First-principles data

When an O atom (bonded to 1 In and 3 Zn; 3.53 Å from the defect) at an O vacancy (charge 0; the missing O was bonded to 2 In and 2 Zn; nearest metals In at 1.8 Å, In at 2.2 Å, Zn at 2.5 Å and Zn at 2.6 Å) in low-density amorphous InGaZnO4 (5.24 g/cm³) is calculated with LAK on r2SCAN geometries (remark: such values missed their lab check; a learned potential made the glass; the sign means little, as η is near 1), the ¹⁷O quadrupole coupling constant (C_Q) is 2.95 MHz.